First-principles data

RPBE predicts that atomic F adsorbed on clean Pd(111) (surface coverage 0.95 /nm²) (remark: the same calculation in r2SCAN+rVV10 missed its lab check) has an adsorption energy E_ads (negative = exothermic) of -2.91 eV and an adsorption energy referenced to half a gas-phase F2 molecule of -1.92 eV.